{"formula": "NiAg2", "sg": "C2/m", "case": "at 16 GPa", "xc": "DFT (PBEsol)", "total magnetic moment per atom [μB/atom]": 0.04}